Calculated properties

Se substituting for P in Pt₂BaP₃ (space group P2₁/c, monoclinic) (site 4e at 0.07 0.12 0.57) was studied in r2SCAN with HSE06 band edges, where its (+/0) charge transition level above the VBM equals 0.46 eV and its (+/0) charge transition level below the CBM equals 0.01 eV.